Compound & System & Method & Remark & Result \\
\hline
gallium arsenide (GaAs) & Cr interstitial defect, at the chemical-potential limit giving the lowest formation energy, Δμ(Cr) = -0.07 eV (elemental reference) & r2SCAN with HSE06 band edges & a lower state may be missing; the defect may not keep this charge in a larger cell; an unsure finite-size correction; not checked against measurements & formation energy E_f of the defect with charge +3 for a Fermi level at the top of the valence band 1.97 eV \\
Al2O3 on Al0.25Ga0.75N(0001) & Al atom (bonded to 5 O at 1.81 to 1.97 Å; 2.1 Å from the defect's centre; 1.8 Å into the amorphous Al2O3 from the interface at the Ga face (0001) of Al0.25Ga0.75N) at an O vacancy (charge 0; 0.8 Å into the amorphous Al2O3 from the interface at the Ga face (0001) of Al0.25Ga0.75N) in a stack & HSE06 ΔSCF & atoms' shifts narrowly missed their lab check; one small model of the interface; the glass has partly ordered; the frozen core made Al's shifts 12% off in test molecules; includes this model's interface dipole & Al 2p BE shift (reference: mean line position inside defect-free Al0.25Ga0.75N) 1.07 eV \\
the gas-phase ion-pair formation e⁻ + SiCpMe → SiMe⁺ + Cp⁻ + e⁻ & - & B2GP-PLYP-D3(BJ)//ωB97X-D3(BJ) & not checked against measurements & E_th (thermochemical, 0 K) 8.18 eV \\
NiCl2(10-14) & reaction Ni* + 2 Cl* + 2 HBr(g) → Ni vacancy + NiBr2(g) + 2 HCl(g) at a top Ni atom (originally bonded to 5 Cl), 1.44 nm² cell & r2SCAN+rVV10 & this method missed its lab check on which materials etch & ΔE_overall per atom removed 3.11 eV \\
SiF3N(CH3)2 adsorbed on Si-terminated Mo3Si(110) & - & rev-vdW-DF2 & this method missed its lab check on binding energies & adsorption free energy in the harmonic approximation at 200 °C and 10 Pa 0.73 eV; adsorption free energy in the harmonic approximation at 300 °C and 10 Pa 0.99 eV; adsorption free energy in the harmonic approximation at 400 °C and 10 Pa 1.25 eV \\
CH3CHCH adsorbed on Hf/N-terminated HfN(100) & - & optB88-vdW//rev-vdW-DF2 & the same calculation in rev-vdW-DF2 missed its lab check; the program warned about an electronic state & formation energy (reference species: CH4(g), H2(g)) 2.25 eV \\
gas-phase dissociative ionization e⁻ + Ta(O)Me3 → TaMe3⁺ + O + 2 e⁻ & - & CCSD(T)//ωB97X-D3(BJ) & not checked against measurements & E_th (thermochemical, 0 K) 15.00 eV \\
TiN(100) (clean surface) & MoCl5 adsorbed on a full inhibitor layer of 1,3-dimethylimidazol-2-ylidene (bound by IMe → C5H7N2* + ½ H2; 3.4 per nm²), 1.78 nm² of surface per supercell & optB88-vdW//r2SCAN+rVV10 & not checked against measurements & molecular adsorption energy (negative if bound) -4.16 eV \\
a-InGaZnO4 (cooling rate 3 K/ps) & O atom (bonded to 3 In and 1 Zn at 2.05 to 2.23 Å), defect-free quenched configuration #4 & HSE06 on r2SCAN geometries & such values missed their lab check; a learned potential made the glass & C_Q (e²qQ/h) of ¹⁷O 2.38 MHz \\
m-zirconia & substitutional F impurity at the O site paired with a H interstitial defect, charge +1, spin 1/2, on the O site with 3 Zr at a mean 2.09 Å, about C1 symmetry, nucleus: Zr with 7 O at 2.05 to 2.25 Å, 3.34 Å from the atom with the most spin & r2SCAN on HSE06 geometries & this charge is never the stable one & Voronoi atomic spin population ρ 0.032 electrons \\
surface dissociation step SiHI2* + * → SiHI* + I* on Ni/Si-terminated NiSi(111) & - & optB88-vdW//rev-vdW-DF2 & not checked against measurements & energy of reaction with all species adsorbed separately -0.68 eV \\
SiH3OC(CH3)(CHC(CH3)(O))* → SiH3* + acac* on Rh(211) & acac: acetylacetonate & rev-vdW-DF2 & not checked against measurements; a lower, chelated state may have been missed; a bond is so stretched that an adsorbate may be little more than its pieces & energy of reaction with all species adsorbed separately -1.65 eV \\